Calculated properties

α-quartz SiO2(0001) with 9.7 geminal silanols per nm², ordered monolayer of the silanetriol C12H12O3Si (O-H* + R-Si(OH)3 → O-Si(OH)2R* + H2O, R = biphenyl-4-yl), 3.25 molecules per nm², 2 per cell by BEEF-vdW on rev-vdW-DF2 geometries (remark: not checked against measurements; the silanes aren't cross-linked) => reaction energy per molecule relative to the uncoated surface and gas-phase molecules (negative = favorable) -0.69 eV